First-principles data

According to PBEsol, W₂CoRuCu₃Ni (C2/m) (remark: doubtful: the cell and its end members may not have kept one structure) has an excess enthalpy over a mechanical mixture of Fmmm W₂Ru₂Cu₃Ni and Fmmm W₂Co₂Cu₃Ni of 9.092 meV per atom.